Calculated properties

Compound	Symmetry	Method	Mean distance from Ba to its 16 nearest neighbours [Å]
orthorhombic BaSr2Ag12	Fmmm, orthorhombic	PBEsol	3.550